Simulation summary

DFT (r2SCAN) gives alpha-Ta2C a λ⟨ω²⟩ (r2SCAN) of 250 meV² and a r2SCAN logarithmically averaged phonon energy ħω_log of 20.1 meV.
DFT (r2SCAN) predicts that LiMg3Ga3 (C2/m) has a current spin polarization (I_maj − I_min)/(I_maj + I_min) of 0.00 %, a minimum plasma frequency over all directions of 4.12 eV, a plasma frequency maximized over polarization directions of 5.53 eV, a resistivity × mean free path (ρλ) of 18.8 10⁻¹⁶ Ω m², a resistivity × electron MFP, best axis of 15.0 10⁻¹⁶ Ω m² and a resistivity times electron mean free path along the axis where the product is largest of 24.2 10⁻¹⁶ Ω m².
DFT (r2SCAN) gives CaAgAs2 (Pnma) a calculated density of 5.64 g/cm^3, a ΔE vs. competing phases of 96 meV/atom, a cohesive energy of 3.25 eV atom⁻¹ and a Fermi-level density of states of 0.56 per eV per atom.
G0W0 from r²SCAN gives Cd2Ge3O8 (P4332) a p-type Fermi surface complexity factor N_v*K* from G0W0 of 4.4, a minimum directional hole effective mass (G₀W₀) of 4.77 m_e, a G₀W₀ quasiparticle hole mass in the direction of largest mass of 4.77 m_e, an assured Fermi surface complexity factor for holes from G0W0 of 1.6 and an assured G0W0 hole DOS effective mass of 7.79 m_e.